Simulation summary

amorphous indium gallium zinc oxide with an atomic ratio of In:Ga:Zn = 1:3:2, O atom (bonded to 1 In, 1 Ga and 1 Zn; 2.79 Å from the defect) at an O vacancy holding one H (charge -1; as H on metal; the missing O was bonded to 2 Ga and 1 Zn; nearest metals Zn at 1.2 Å, Ga at 1.8 Å, Ga at 2.2 Å, Zn at 3.1 Å and Zn at 3.6 Å) / r²SCAN (remark: not checked against measurements; a learned potential made the glass; metals trap two of the electrons, and in HSE06 such forms are almost never as stable as charge +1; includes a lasting rearrangement of the glass; without the cell's charged background, about 0.2 eV higher per unit of positive charge; with the core hole its sign may differ) / initial-state contribution to the O 1s binding energy shift from the average over O atoms in the defect-free film: -0.25 eV / initial-state O 1s core-level binding energy shift relative to the same atom in the defect-free structure: -0.02 eV
amorphous In-Ga-Zn oxide (In:Ga:Zn = 2:2:1), O atom (bonded to 2 In, 1 Ga and 1 Zn; 3.92 Å from the defect) at interstitial H (charge -1; as a hydroxyl; nearest metals In at 2.6 Å, In at 2.6 Å, In at 2.8 Å, Zn at 3.1 Å and In at 3.2 Å) / r²SCAN (remark: not checked against measurements; a learned potential made the glass; metals trap two of the electrons, and in HSE06 such forms are almost never as stable as charge +1; includes a lasting rearrangement of the glass; without the cell's charged background, about 0.2 eV higher per unit of positive charge; with the core hole its sign may differ) / initial-state contribution to the O 1s binding energy shift from the average over O atoms in the defect-free film: -0.08 eV / initial-state O 1s core-level binding energy shift relative to the same atom in the defect-free structure: -0.03 eV
In2O3 with an amorphous structure, O atom (bonded to 3 In; 3.75 Å from the defect) at interstitial H (charge -1; as H on metal; nearest metals In at 1.8 Å, In at 2.3 Å, In at 2.5 Å, In at 2.5 Å and In at 3.2 Å) / r²SCAN (remark: not checked against measurements; a learned potential made the glass; usually not the lowest form at this charge; without the cell's charged background, about 0.2 eV higher per unit of positive charge; with the core hole its sign may differ) / initial-state contribution to the O 1s binding energy shift from the average over O atoms in the defect-free film: -0.12 eV / initial-state O 1s core-level binding energy shift relative to the same atom in the defect-free structure: 0.10 eV
a-InGaZnO4 at a low density of 5.53 g/cm³, O atom (bonded to 2 In and 1 Ga; to 1 In, 1 Ga and 1 Zn without the defect; 2.45 Å from the defect) at interstitial H (charge +1; as a hydroxyl; nearest metals Zn at 2.6 Å, In at 2.7 Å, In at 2.8 Å, Ga at 3.2 Å and Ga at 3.2 Å) / r²SCAN (remark: not checked against measurements; a learned potential made the glass; includes a lasting rearrangement of the glass; without the cell's charged background, about 0.2 eV higher per unit of positive charge; with the core hole its sign may differ) / initial-state contribution to the O 1s binding energy shift from the average over O atoms in the defect-free film: 0.28 eV / initial-state O 1s core-level binding energy shift relative to the same atom in the defect-free structure: 0.17 eV
In-Zn-O in the amorphous phase (In:Zn at. ratio 1:3), O atom (bonded to 1 In and 3 Zn; 3.47 Å from the defect) at interstitial H (charge -1; as a hydroxyl; nearest metals In at 2.4 Å, Zn at 2.5 Å, Zn at 2.6 Å, Zn at 2.8 Å and Zn at 2.9 Å) / r²SCAN (remark: not checked against measurements; a learned potential made the glass; it may ionize in a larger cell; metals trap two of the electrons, and in HSE06 such forms are almost never as stable as charge +1; includes a lasting rearrangement of the glass; without the cell's charged background, about 0.2 eV higher per unit of positive charge; with the core hole its sign may differ) / initial-state contribution to the O 1s binding energy shift from the average over O atoms in the defect-free film: 0.28 eV / initial-state O 1s core-level binding energy shift relative to the same atom in the defect-free structure: 0.31 eV
amorphous In-Ga-Zn oxide (In:Ga:Zn = 2:1:1), O atom (bonded to 3 In and 1 Zn; 3.66 Å from the defect) at an O vacancy holding one H (charge -1; as H on metal; the missing O was bonded to 2 In and 1 Ga; nearest metals Ga at 1.5 Å, In at 1.7 Å, In at 2.3 Å, Ga at 3.8 Å and In at 3.9 Å) / r²SCAN (remark: not checked against measurements; a learned potential made the glass; metals trap two of the electrons, and in HSE06 such forms are almost never as stable as charge +1; without the cell's charged background, about 0.2 eV higher per unit of positive charge; with the core hole its sign may differ) / initial-state contribution to the O 1s binding energy shift from the average over O atoms in the defect-free film: -0.10 eV / initial-state O 1s core-level binding energy shift relative to the same atom in the defect-free structure: -0.34 eV
In-Zn-O in the amorphous phase (In:Zn at. ratio 1:1), O atom (bonded to 2 In and 2 Zn; 3.18 Å from the defect) at an O vacancy (charge +2; the missing O was bonded to 1 In and 3 Zn; nearest metals Zn at 1.9 Å, In at 2.1 Å, Zn at 2.2 Å, Zn at 3.1 Å and Zn at 3.2 Å) / r²SCAN (remark: not checked against measurements; a learned potential made the glass; without the cell's charged background, about 0.2 eV higher per unit of positive charge; with the core hole its sign may differ) / initial-state contribution to the O 1s binding energy shift from the average over O atoms in the defect-free film: 0.26 eV / initial-state O 1s core-level binding energy shift relative to the same atom in the defect-free structure: 0.03 eV
amorphous indium gallium zinc oxide with an atomic ratio of In:Ga:Zn = 4:2:3, O atom (bonded to 3 In and 1 Zn; 3.98 Å from the defect) at interstitial H (charge -1; as a hydroxyl; nearest metals Zn at 2.6 Å, In at 2.6 Å, In at 2.7 Å, Ga at 2.8 Å and Ga at 3.1 Å) / r²SCAN (remark: not checked against measurements; a learned potential made the glass; it may ionize in a larger cell; metals trap two of the electrons, and in HSE06 such forms are almost never as stable as charge +1; without the cell's charged background, about 0.2 eV higher per unit of positive charge; with the core hole its sign may differ) / initial-state contribution to the O 1s binding energy shift from the average over O atoms in the defect-free film: 0.17 eV / initial-state O 1s core-level binding energy shift relative to the same atom in the defect-free structure: 0.02 eV
amorphous indium gallium zinc oxide with an atomic ratio of In:Ga:Zn = 5:1:3, O atom (bonded to 4 In; 2.81 Å from the defect) at interstitial H (charge -1; as H on metal; nearest metals In at 2.0 Å, In at 2.1 Å, In at 2.3 Å, Zn at 2.8 Å and Ga at 3.4 Å) / r²SCAN (remark: not checked against measurements; a learned potential made the glass; usually not the lowest form at this charge; without the cell's charged background, about 0.2 eV higher per unit of positive charge; with the core hole its sign may differ) / initial-state contribution to the O 1s binding energy shift from the average over O atoms in the defect-free film: 0.45 eV / initial-state O 1s core-level binding energy shift relative to the same atom in the defect-free structure: 0.25 eV
amorphous indium gallium zinc oxide with an atomic ratio of In:Ga:Zn = 2:1:2, O atom (bonded to 2 In and 1 Ga; to 2 In, 1 Ga and 1 Zn without the defect; 1.70 Å from the defect) at interstitial H (charge +1; as a hydroxyl; nearest metals Ga at 2.3 Å, Ga at 2.5 Å, Zn at 2.7 Å, Ga at 3.3 Å and In at 3.3 Å) / r²SCAN (remark: not checked against measurements; a learned potential made the glass; includes a lasting rearrangement of the glass; without the cell's charged background, about 0.2 eV higher per unit of positive charge; with the core hole its sign may differ) / initial-state contribution to the O 1s binding energy shift from the average over O atoms in the defect-free film: -0.04 eV / initial-state O 1s core-level binding energy shift relative to the same atom in the defect-free structure: 0.36 eV
amorphous indium gallium zinc oxide with an atomic ratio of In:Ga:Zn = 1:2:1, O atom (bonded to 2 In and 1 Ga; 3.82 Å from the defect) at interstitial H (charge -1; as a hydroxyl; nearest metals In at 2.6 Å, Ga at 2.6 Å, In at 2.6 Å, Ga at 2.9 Å and Ga at 3.3 Å) / r²SCAN (remark: not checked against measurements; a learned potential made the glass; metals trap two of the electrons, and in HSE06 such forms are almost never as stable as charge +1; includes a lasting rearrangement of the glass; without the cell's charged background, about 0.2 eV higher per unit of positive charge; with the core hole its sign may differ) / initial-state contribution to the O 1s binding energy shift from the average over O atoms in the defect-free film: 0.25 eV / initial-state O 1s core-level binding energy shift relative to the same atom in the defect-free structure: -0.15 eV
amorphous indium gallium zinc oxide with an atomic ratio of In:Ga:Zn = 1:3:6, O atom (neighbours Zn at 1.85 Å (which has 3 O), Zn at 1.90 Å (4 O), Zn at 1.94 Å (4 O); 2.81 Å from the defect) at an O vacancy (charge 0; the missing O was bonded to 1 In, 1 Ga and 1 Zn; nearest metals Ga at 1.7 Å, In at 1.8 Å, Zn at 2.5 Å, Zn at 3.3 Å and Zn at 3.5 Å) / r²SCAN (remark: not checked against measurements; a learned potential made the glass; with the core hole its sign may differ) / initial-state contribution to the O 1s binding energy shift from the average over O atoms in the defect-free film: -0.17 eV / initial-state O 1s core-level binding energy shift relative to the same atom in the defect-free structure: 0.52 eV